Computed values

We ran r²SCAN on rhombohedral Ba₁₁Zr₅Sb₆O₃₃ [R3m, rhombohedral] and found that its ΔHf is -2.83 eV per atom.

We ran phonons alone in r²SCAN, at 300 K on NaCl-type ZrP (spin-orbit: if heavy) and found that its r2SCAN electron-phonon resistivity at room temperature, SOC-corrected where applicable is 26.81 μΩ-cm and its r2SCAN electron mean free path at room temperature, including any spin-orbit correction is 3.8 nm.

We ran r²SCAN on LiO2 [P4/mbm] and found that its D_calc is 2.64 g/cm³, its E_compound − E_competing phases is 98 meV per atom, its cohesive energy is 3.35 eV per atom and its density of states at the Fermi level is 0.35 per eV per atom.

We ran r²SCAN on rhombohedral Sr₆YAl(BO₃)₆ [R3̄, rhombohedral] and found that its D_calc is 4.25 g/cm³, its E_compound − E_competing phases is -20 meV per atom and its cohesive energy is 6.49 eV per atom.

We ran a photodiode's simulation (drift-diffusion from r²SCAN and HSE06, with an input set by hand) on monoclinic SrLaGaSnO₆ [P2₁, monoclinic] (wavelength: 248, thickness: 2000, diameter: 50, bias: 3, gap: HSE06, bands: semilocal, hole mobility: 10.6, shift: 0.28) (remark: with an input set by hand) and found that its photodiode f_3dB is 2.54 GHz, its QE (λ = 248 nm) is 89 %, its bandwidth-efficiency product is 2.25 GHz and its saturation photocurrent density is 869.3 A/cm².

When tetragonal Sc₄Rh₃Ir [P4/mmm, tetragonal] is calculated with r²SCAN, the shear modulus μ is 65 GPa and the elastic modulus is 171 GPa.

When the trigonal TlSb₂O₆(0001) surface [P3̄1m, trigonal] is calculated with r²SCAN+rVV10, the work function φ is 5.14 eV.

We ran r²SCAN on trigonal MgSi₁₁C₁₁ [P3m1, trigonal] (temperature: 300) and found that its maximum directional lattice thermal conductivity at room temperature from the Boltzmann transport equation with r2SCAN is 143.76 W/(m K), its isotopically pure average lattice thermal conductivity at room temperature (r2SCAN, BTE) is 132.64 W/(m K), its four-phonon contribution to the total scattering rate of heat-carrying phonons at room temperature (BTE, r2SCAN) is 3.7 %, its κ-weighted median phonon MFP (r2SCAN, BTE, 300 K) is 100.0 nm, its κL along a at room temperature (BTE, r2SCAN) is 143.76 W/(m K) and its lattice contribution to the thermal conductivity along b at room temperature (Boltzmann transport, r2SCAN meta-GGA) is 143.76 W/(m K).